Computed values

GGA-PBEsol gives a random distribution of Cl on the N sublattice of TaN (Fm-3m) (6% of N sites, equivalent to 2.9 per 100 total lattice sites) (remark: the perfect host distorts too) a density ρ of 15.0 g/cc and a ΔV/V0 vs. the defect-free crystal with equal site count (uncertainty ≥ 0.5 percentage points) of 3.5 %.
r2SCAN+rVV10 gives HfO2 with the monoclinic P21/c structure and 6.25% cationic substitution by Ce (+1% biaxial strain relative to the polar phase's (111) plane, lowest-energy orientation for this phase, one Hf30Ce2O64 SQS cell) (remark: the monoclinic phase is strongly distorted) a density ρ of 9.672 g/cc and an effective frequency of the polar lattice vibrations of 222 cm⁻¹.
r2SCAN+rVV10 gives tetragonal (P42/nmc) HfO2 with Ba on 3.12% of the cation sites and compensating vacancies on 1.56% of the O sites (clamped to the polar phase's (111) plane at -2% biaxial strain, in its own lowest orientation, one quasi-random Hf31BaO63 cell) (remark: the tetragonal cell is distorted, and is tetragonal only on average) a density ρ of 10.494 g/cc and an effective frequency of the polar lattice vibrations of 267 cm⁻¹.
GGA-PBEsol gives a random distribution of nickel vacancies in NiAl3 (Pnma) (25% of Ni sites, equivalent to 6.2 per 100 total lattice sites) a density ρ of 3.67 g/cc and a ΔV/V0 vs. the defect-free crystal with equal site count (uncertainty ≥ 0.5 percentage points) of -1.9 %.
r2SCAN+rVV10 gives wurtzite Al0.67Sc0.33N alloyed with Y at 16.7% of the cation sites ((0001) layer biaxially strained by +3%, one Al24Sc16Y8N48 quasirandom cell, no configurational averaging) a density ρ of 3.749 g/cc, an effective polar phonon frequency (⊥ c) of 522 cm⁻¹ and an effective polar phonon frequency along c of 359 cm⁻¹.
r2SCAN+rVV10 predicts that wurtzite GaN alloyed with B at 16.7% of the cation sites ((0001) layer biaxially strained by -2%, one Ga40B8N48 quasirandom cell, no configurational averaging) has a density ρ of 6.149 g/cc, an effective polar phonon frequency (⊥ c) of 622 cm⁻¹ and an effective polar phonon frequency along c of 552 cm⁻¹.
r2SCAN+rVV10 predicts that polar orthorhombic (Pca21) Hf0.5Zr0.5O2 with Sr on 6.25% of the cation sites and compensating vacancies on 3.12% of the O sites ((001) film at 0% biaxial strain, one quasi-random Hf15Zr15Sr2O62 cell) has a density ρ of 7.952 g/cc and an effective frequency of the polar lattice vibrations of 297 cm⁻¹.
GGA-PBEsol gives the amorphous phase of LuSi (quenched from the melt) (remark: a learned potential made the glass) a density (ρ) of 8.14 g/cc and a volume change from the Cmcm crystal with as many atoms (uncertain by 0.5 points or more) of 5.7 %.